Simulation summary

Compound, System, Theory, Result
two-atom system of uncharged Os and Au in free space, for the lowest-energy unrestricted determinant found, scalar-relativistic r²SCAN, mean-square total spin ⟨S²⟩ at a distance of 0.45 Å 0.76; mean-square total spin ⟨S²⟩ at a distance of 0.5 Å 0.75; mean-square total spin ⟨S²⟩ at a distance of 0.6 Å 0.75; mean-square total spin ⟨S²⟩ at a distance of 0.7 Å 3.76; mean-square total spin ⟨S²⟩ at a distance of 0.8 Å 3.76; mean-square total spin ⟨S²⟩ at a distance of 0.9 Å 3.76
two-atom system of uncharged S and Y in free space, for the lowest-energy unrestricted determinant found, scalar-relativistic r²SCAN, mean-square total spin ⟨S²⟩ at a distance of 0.2 Å 0.75; mean-square total spin ⟨S²⟩ at a distance of 0.25 Å 0.75; mean-square total spin ⟨S²⟩ at a distance of 0.3 Å 0.75; mean-square total spin ⟨S²⟩ at a distance of 0.35 Å 0.75; mean-square total spin ⟨S²⟩ at a distance of 0.4 Å 0.75; mean-square total spin ⟨S²⟩ at a distance of 0.45 Å 0.75
two-atom system of uncharged B and Ta in free space, for the lowest-energy unrestricted determinant found, scalar-relativistic r²SCAN, mean-square total spin ⟨S²⟩ at a distance of 0.15 Å 2.00; mean-square total spin ⟨S²⟩ at a distance of 0.2 Å 2.00; mean-square total spin ⟨S²⟩ at a distance of 0.25 Å 1.00; mean-square total spin ⟨S²⟩ at a distance of 0.3 Å 1.00; mean-square total spin ⟨S²⟩ at a distance of 0.35 Å 1.00; mean-square total spin ⟨S²⟩ at a distance of 0.4 Å 2.01
two-atom system of uncharged Nb and Pt in free space, for the lowest-energy unrestricted determinant found, scalar-relativistic r²SCAN, mean-square total spin ⟨S²⟩ at a distance of 0.8 Å 3.76; mean-square total spin ⟨S²⟩ at a distance of 0.9 Å 3.76; mean-square total spin ⟨S²⟩ at a distance of 1 Å 3.78; mean-square total spin ⟨S²⟩ at a distance of 1.1 Å 3.77; mean-square total spin ⟨S²⟩ at a distance of 1.2 Å 3.77; mean-square total spin ⟨S²⟩ at a distance of 1.3 Å 3.76
two-atom system of uncharged Ge and Ru in free space, for the lowest-energy unrestricted determinant found, scalar-relativistic r²SCAN, mean-square total spin ⟨S²⟩ at a distance of 0.3 Å 1.00; mean-square total spin ⟨S²⟩ at a distance of 0.35 Å 0.00; mean-square total spin ⟨S²⟩ at a distance of 0.4 Å 0.00; mean-square total spin ⟨S²⟩ at a distance of 0.45 Å 2.04; mean-square total spin ⟨S²⟩ at a distance of 0.5 Å 2.00; mean-square total spin ⟨S²⟩ at a distance of 0.6 Å 0.00
two-atom system of uncharged Mg and Rh in free space, for the lowest-energy unrestricted determinant found, scalar-relativistic r²SCAN, mean-square total spin ⟨S²⟩ at a distance of 1.8 Å 0.77; mean-square total spin ⟨S²⟩ at a distance of 2 Å 0.82; mean-square total spin ⟨S²⟩ at a distance of 2.2 Å 0.97
two-atom system of uncharged Na and Co in free space, for the lowest-energy unrestricted determinant found, scalar-relativistic r²SCAN, mean-square total spin ⟨S²⟩ at a distance of 0.45 Å 0.00; mean-square total spin ⟨S²⟩ at a distance of 0.5 Å 0.00; mean-square total spin ⟨S²⟩ at a distance of 0.6 Å 0.00; mean-square total spin ⟨S²⟩ at a distance of 0.7 Å 0.00; mean-square total spin ⟨S²⟩ at a distance of 0.8 Å 0.00; mean-square total spin ⟨S²⟩ at a distance of 0.9 Å 0.00
an isolated pair of neutral Os and Bi atoms, "lowest electronic state found, spin-unrestricted", scalar-relativistic r²SCAN, mean-square total spin ⟨S²⟩ at a distance of 1.6 Å 0.76; mean-square total spin ⟨S²⟩ at a distance of 1.8 Å 0.77; mean-square total spin ⟨S²⟩ at a distance of 2 Å 0.81; mean-square total spin ⟨S²⟩ at a distance of 2.2 Å 1.01; mean-square total spin ⟨S²⟩ at a distance of 2.4 Å 1.52
two-atom system of uncharged Si and Se in free space, for the lowest-energy unrestricted determinant found, scalar-relativistic r²SCAN, mean-square total spin ⟨S²⟩ at a distance of 0.2 Å 2.00; mean-square total spin ⟨S²⟩ at a distance of 0.25 Å 6.00; mean-square total spin ⟨S²⟩ at a distance of 0.3 Å 6.00; mean-square total spin ⟨S²⟩ at a distance of 0.35 Å 2.01; mean-square total spin ⟨S²⟩ at a distance of 0.4 Å 2.01; mean-square total spin ⟨S²⟩ at a distance of 0.45 Å 2.01
two-atom system of uncharged O and Ar in free space, for the lowest-energy unrestricted determinant found, scalar-relativistic r²SCAN, mean-square total spin ⟨S²⟩ at a distance of 0.8 Å 0.00; mean-square total spin ⟨S²⟩ at a distance of 0.9 Å 0.00; mean-square total spin ⟨S²⟩ at a distance of 1 Å 0.00; mean-square total spin ⟨S²⟩ at a distance of 1.1 Å 0.00; mean-square total spin ⟨S²⟩ at a distance of 1.2 Å 0.00; mean-square total spin ⟨S²⟩ at a distance of 1.3 Å 0.00
two-atom system of uncharged Li and Hg in free space, for the lowest-energy unrestricted determinant found, scalar-relativistic r²SCAN, mean-square total spin ⟨S²⟩ at a distance of 0.125 Å 3.75; mean-square total spin ⟨S²⟩ at a distance of 0.15 Å 3.75; mean-square total spin ⟨S²⟩ at a distance of 0.2 Å 3.75; mean-square total spin ⟨S²⟩ at a distance of 0.25 Å 3.75; mean-square total spin ⟨S²⟩ at a distance of 0.3 Å 3.75; mean-square total spin ⟨S²⟩ at a distance of 0.35 Å 0.76
two-atom system of uncharged Ge and Tl in free space, for the lowest-energy unrestricted determinant found, scalar-relativistic r²SCAN, mean-square total spin ⟨S²⟩ at a distance of 1.4 Å 0.76; mean-square total spin ⟨S²⟩ at a distance of 1.5 Å 0.76; mean-square total spin ⟨S²⟩ at a distance of 1.6 Å 0.76; mean-square total spin ⟨S²⟩ at a distance of 1.8 Å 0.76; mean-square total spin ⟨S²⟩ at a distance of 2 Å 3.76; mean-square total spin ⟨S²⟩ at a distance of 2.2 Å 3.76
an isolated pair of neutral C and W atoms, "lowest electronic state found, spin-unrestricted", scalar-relativistic r²SCAN, mean-square total spin ⟨S²⟩ at a distance of 0.5 Å 0.00; mean-square total spin ⟨S²⟩ at a distance of 0.6 Å 2.00; mean-square total spin ⟨S²⟩ at a distance of 0.7 Å 2.00; mean-square total spin ⟨S²⟩ at a distance of 0.8 Å 2.00; mean-square total spin ⟨S²⟩ at a distance of 0.9 Å 6.01; mean-square total spin ⟨S²⟩ at a distance of 1 Å 2.48
an isolated pair of neutral Ne and Hg atoms, "lowest electronic state found, spin-unrestricted", scalar-relativistic r²SCAN, mean-square total spin ⟨S²⟩ at a distance of 0.25 Å 2.00; mean-square total spin ⟨S²⟩ at a distance of 0.3 Å 2.01; mean-square total spin ⟨S²⟩ at a distance of 0.35 Å 2.01; mean-square total spin ⟨S²⟩ at a distance of 0.4 Å 2.01; mean-square total spin ⟨S²⟩ at a distance of 0.45 Å 2.01; mean-square total spin ⟨S²⟩ at a distance of 0.5 Å 2.01
two-atom system of uncharged Cr and Sn in free space, for the lowest-energy unrestricted determinant found, scalar-relativistic r²SCAN, mean-square total spin ⟨S²⟩ at a distance of 2.2 Å 7.28; mean-square total spin ⟨S²⟩ at a distance of 2.4 Å 6.92
two-atom system of uncharged Mg and Sr in free space, for the lowest-energy unrestricted determinant found, scalar-relativistic r²SCAN, mean-square total spin ⟨S²⟩ at a distance of 1.8 Å 2.05; mean-square total spin ⟨S²⟩ at a distance of 2 Å 2.07; mean-square total spin ⟨S²⟩ at a distance of 2.2 Å 2.08; mean-square total spin ⟨S²⟩ at a distance of 2.4 Å 2.02; mean-square total spin ⟨S²⟩ at a distance of 2.6 Å 2.03; mean-square total spin ⟨S²⟩ at a distance of 2.8 Å 2.03
two-atom system of uncharged La and Bi in free space, for the lowest-energy unrestricted determinant found, scalar-relativistic r²SCAN, mean-square total spin ⟨S²⟩ at a distance of 2.6 Å 0.00
two-atom system of uncharged I and Au in free space, for the lowest-energy unrestricted determinant found, scalar-relativistic r²SCAN, mean-square total spin ⟨S²⟩ at a distance of 1.5 Å 0.00; mean-square total spin ⟨S²⟩ at a distance of 1.6 Å 0.00; mean-square total spin ⟨S²⟩ at a distance of 1.8 Å 0.00; mean-square total spin ⟨S²⟩ at a distance of 2 Å 0.00; mean-square total spin ⟨S²⟩ at a distance of 2.2 Å 0.00; mean-square total spin ⟨S²⟩ at a distance of 2.4 Å 0.00
two-atom system of uncharged Mo and Ag in free space, for the lowest-energy unrestricted determinant found, scalar-relativistic r²SCAN, mean-square total spin ⟨S²⟩ at a distance of 2.2 Å 8.85; mean-square total spin ⟨S²⟩ at a distance of 2.4 Å 8.89
two-atom system of uncharged As and Ag in free space, for the lowest-energy unrestricted determinant found, scalar-relativistic r²SCAN, mean-square total spin ⟨S²⟩ at a distance of 0.3 Å 1.00; mean-square total spin ⟨S²⟩ at a distance of 0.4 Å 0.00; mean-square total spin ⟨S²⟩ at a distance of 0.45 Å 0.00; mean-square total spin ⟨S²⟩ at a distance of 0.5 Å 0.00; mean-square total spin ⟨S²⟩ at a distance of 0.6 Å 0.00; mean-square total spin ⟨S²⟩ at a distance of 0.7 Å 0.00
two-atom system of uncharged Hf and Ir in free space, for the lowest-energy unrestricted determinant found, scalar-relativistic r²SCAN, mean-square total spin ⟨S²⟩ at a distance of 1 Å 0.86; mean-square total spin ⟨S²⟩ at a distance of 1.1 Å 0.81; mean-square total spin ⟨S²⟩ at a distance of 1.2 Å 0.79; mean-square total spin ⟨S²⟩ at a distance of 1.3 Å 0.75; mean-square total spin ⟨S²⟩ at a distance of 1.4 Å 0.75; mean-square total spin ⟨S²⟩ at a distance of 1.5 Å 0.76
two-atom system of uncharged H and Mg in free space, for the lowest-energy unrestricted determinant found, scalar-relativistic r²SCAN, mean-square total spin ⟨S²⟩ at a distance of 0.25 Å 0.76; mean-square total spin ⟨S²⟩ at a distance of 0.3 Å 0.76; mean-square total spin ⟨S²⟩ at a distance of 0.35 Å 0.76; mean-square total spin ⟨S²⟩ at a distance of 0.4 Å 0.76; mean-square total spin ⟨S²⟩ at a distance of 0.45 Å 0.76; mean-square total spin ⟨S²⟩ at a distance of 0.5 Å 0.76
two-atom system of uncharged Rh and Pb in free space, for the lowest-energy unrestricted determinant found, scalar-relativistic r²SCAN, mean-square total spin ⟨S²⟩ at a distance of 0.9 Å 0.76; mean-square total spin ⟨S²⟩ at a distance of 1 Å 3.76; mean-square total spin ⟨S²⟩ at a distance of 1.1 Å 3.76; mean-square total spin ⟨S²⟩ at a distance of 1.2 Å 3.76; mean-square total spin ⟨S²⟩ at a distance of 1.3 Å 3.76; mean-square total spin ⟨S²⟩ at a distance of 1.4 Å 0.80
two-atom system of uncharged Al and Cs in free space, for the lowest-energy unrestricted determinant found, scalar-relativistic r²SCAN, mean-square total spin ⟨S²⟩ at a distance of 0.6 Å 2.01; mean-square total spin ⟨S²⟩ at a distance of 0.7 Å 2.06; mean-square total spin ⟨S²⟩ at a distance of 0.8 Å 6.01; mean-square total spin ⟨S²⟩ at a distance of 0.9 Å 6.01; mean-square total spin ⟨S²⟩ at a distance of 1 Å 6.00; mean-square total spin ⟨S²⟩ at a distance of 1.1 Å 2.03
two-atom system of uncharged Kr and Tl in free space, for the lowest-energy unrestricted determinant found, scalar-relativistic r²SCAN, mean-square total spin ⟨S²⟩ at a distance of 0.35 Å 3.76; mean-square total spin ⟨S²⟩ at a distance of 0.4 Å 8.77; mean-square total spin ⟨S²⟩ at a distance of 0.45 Å 3.76; mean-square total spin ⟨S²⟩ at a distance of 0.5 Å 3.76; mean-square total spin ⟨S²⟩ at a distance of 0.6 Å 3.76; mean-square total spin ⟨S²⟩ at a distance of 0.7 Å 3.76
an isolated pair of neutral Cr and Sr atoms, "lowest electronic state found, spin-unrestricted", scalar-relativistic r²SCAN, mean-square total spin ⟨S²⟩ at a distance of 2 Å 6.41; mean-square total spin ⟨S²⟩ at a distance of 2.2 Å 6.71; mean-square total spin ⟨S²⟩ at a distance of 2.4 Å 12.06; mean-square total spin ⟨S²⟩ at a distance of 2.6 Å 12.04; mean-square total spin ⟨S²⟩ at a distance of 2.8 Å 12.04
an isolated pair of neutral Zr and Te atoms, "lowest electronic state found, spin-unrestricted", scalar-relativistic r²SCAN, mean-square total spin ⟨S²⟩ at a distance of 2.4 Å 2.03
two-atom system of uncharged Ar and Rh in free space, for the lowest-energy unrestricted determinant found, scalar-relativistic r²SCAN, mean-square total spin ⟨S²⟩ at a distance of 0.25 Å 3.79; mean-square total spin ⟨S²⟩ at a distance of 0.3 Å 3.76; mean-square total spin ⟨S²⟩ at a distance of 0.35 Å 3.81; mean-square total spin ⟨S²⟩ at a distance of 0.4 Å 0.75; mean-square total spin ⟨S²⟩ at a distance of 0.45 Å 0.75; mean-square total spin ⟨S²⟩ at a distance of 0.5 Å 0.75
two-atom system of uncharged Be and N in free space, for the lowest-energy unrestricted determinant found, scalar-relativistic r²SCAN, mean-square total spin ⟨S²⟩ at a distance of 0.25 Å 0.75; mean-square total spin ⟨S²⟩ at a distance of 0.3 Å 0.75; mean-square total spin ⟨S²⟩ at a distance of 0.35 Å 0.75; mean-square total spin ⟨S²⟩ at a distance of 0.4 Å 0.75; mean-square total spin ⟨S²⟩ at a distance of 0.45 Å 0.75; mean-square total spin ⟨S²⟩ at a distance of 0.5 Å 0.75
two-atom system of uncharged In and Bi in free space, for the lowest-energy unrestricted determinant found, scalar-relativistic r²SCAN, mean-square total spin ⟨S²⟩ at a distance of 0.9 Å 2.00; mean-square total spin ⟨S²⟩ at a distance of 1 Å 0.00; mean-square total spin ⟨S²⟩ at a distance of 1.1 Å 0.00; mean-square total spin ⟨S²⟩ at a distance of 1.2 Å 0.00; mean-square total spin ⟨S²⟩ at a distance of 1.3 Å 0.00; mean-square total spin ⟨S²⟩ at a distance of 1.4 Å 0.00
isolated neutral Cr–Cr atom pair, for the lowest-energy unrestricted determinant found, scalar-relativistic r²SCAN, mean-square total spin ⟨S²⟩ at a distance of 1.1 Å 0.00; mean-square total spin ⟨S²⟩ at a distance of 1.2 Å 0.18; mean-square total spin ⟨S²⟩ at a distance of 1.3 Å 0.19; mean-square total spin ⟨S²⟩ at a distance of 1.4 Å 0.39; mean-square total spin ⟨S²⟩ at a distance of 1.5 Å 1.29; mean-square total spin ⟨S²⟩ at a distance of 1.6 Å 2.04
an isolated pair of neutral As and Sn atoms, "lowest electronic state found, spin-unrestricted", scalar-relativistic r²SCAN, mean-square total spin ⟨S²⟩ at a distance of 2.2 Å 0.76